| crystal | symmetry | case | experimental value | functional | remark | result |
|---|---|---|---|---|---|---|
| BaAgBi | P6₃/mmc | neutral Hᵢ center, 24-atom cell | - | WC | doubtful | net μ_spin per cell 0.000 μ_B; maximum local spin moment 0.000 μ_B |
| Sc₂O₃ | R3̄c | (0001) surface, 4.8 Å film | - | r2SCAN meta-GGA | - | E_vac − E_CBM 1.10 eV |
| ordered Zr₀.₅Ti₀.₅N | R3̄m | - | - | optB88-vdW | - | density of states N(E) averaged over approximately EF ± 0.4 eV 0.394 states/eV per atom |
| Cs₂RbI₃ | I4/mmm | - | - | DFT (PBEsol) | - | formation energy from the elements -1.69 eV atom⁻¹ |
| chalcopyrite AgInSe2 | I-42d | (110) surface, 8.6 Å film | - | LAK | - | E_vac − E_CBM 4.32 eV |
| ScBi₂FeO₆ | R3 | neutral Fe_Bi center (site 1 of 2), 30-atom cell, from the pure elements | - | DFT (PBE) | - | defect formation energy 1.47 eV |
| ordered Ta₀.₂₅Nb₀.₇₅N | Cm | P_N center (next to 6 Nb), 1 in 12 | - | revTPSS | - | density of states N(E) averaged over approximately EF ± 0.4 eV 0.154 states/eV per atom |
| rhombohedral CrBr₃ | - | nanosheet, 1 layer | - | LAK | - | net magnetic moment μ 0.75 μB per atom |
| VNbCN | R3m | - | - | DFT (PBE) | - | a 3.059 angstrom; c-axis lattice parameter 14.91 angstrom |
| LuAsO4 | I41/amd | neutral As vacancy, 48-atom cell | - | r2SCAN meta-GGA | - | net μ_spin per cell 1 μ_B; maximum local spin moment 0.293 μ_B |
| ZnP2 | P41212 | (001) surface, 18.4 Å film | - | PET-OMat-S (machine-learned potential) | - | surface energy σ 0.47 J/m² |
| PbCa₂F₆ | P3̄m1 | (101̄0) surface, 6.8 Å film | - | PBE0@PBE | - | E_vac − E_CBM 1.49 eV |
| Si₂CGe | R3m | (112̄0) surface, 5.1 Å film | - | DFT (PBEsol) | doubtful: it includes the strain energy of another functional's geometry | surface energy σ 0.83 J/m² |
| WCrN₂ | I4mm | - | - | DFT-LDA | doubtful: it includes the strain energy of another functional's geometry | formation energy from the elements -0.55 eV atom⁻¹ |
| ordered Si₀.₅Ge₀.₅ | Pmma | - | Si0.5Ge0.5 (alloy, amorphous): optical gap = 1.45 eV (film, hydrogenated a-Si,Ge:H, about 50 at.% Ge, glow discharge, Tauc plot) | HSE06@PBE | - | calculated Eg 0.84 eV |
| TiSi | - | thin (100)-oriented layer, about 10 Å thick, with C for the outermost Si | - | DFT (PBE) | - | ⟨dNN⟩ 2.222 angstrom; separation of the outermost nuclei along the surface normal 8.026 angstrom; minimum distance d_min from a substitution site to any atom in the rest of the slab 1.965 angstrom |